Simulation summary

LDA run on tetragonal CuFe2Hf3 in P4/mmm finished: N(E) within ~0.2 eV of EF = 0.636 states/eV per atom